Computed values

When C_O–Kᵢ in alpha-quartz silica [P3₂21] (total magnetic moment 2 μB for q = +1 and 1 μB for q = 0, metastable configuration at q = +1) is calculated with DD-r2SCAN, the (1+/0) thermodynamic transition level above the valence band edge is 4.15 eV and the (1+/0) thermodynamic transition level below the conduction band edge is 6.43 eV.